First-principles data

interstitially incorporated W in amorphous Zr2Al2O7, q = +5, midgap Fermi level, mean over the most stable site in each supercell; r²SCAN (remark: not checked against measurements; a learned potential made the glass); E_sol (ref. bulk W) 1.76 eV; solution energy referenced to the isolated W atom -6.17 eV